First-principles data

Task: estimate the DFT (PBE) result for HfZrGe2O8 (space group P2).
Answer: mean distance from the Ge site to its 6 nearest neighbours 1.949 Å